DFT results

Pt4SeS3 (103) surface (P-4m2, No. 115)
functional: r2SCAN
remark: may be polar
surface formation energy: 0.99 J/m^2